[the Bethe-Salpeter equation (on r2SCAN's bands)] Nb2BaO6 (space group Pbcn, orthorhombic), gap: G0W0: binding energy of the lowest singlet exciton by the Bethe-Salpeter equation = 1.071 eV, height of the first bright exciton above the lowest singlet = 131 meV, separation of the lowest singlet from the first that isn't dark = 131 meV, height of the lowest singlet exciton above the lowest triplet = 96.6 meV